Computed values

Ba₁₀As₃P₃ (No. 38) by PBEsol (remark: doubtful: the cell and its end members may not have kept one structure) → energy of mixing from Ba5As3 and Ba5P3 in the P63/mcm structure 2.456 meV/atom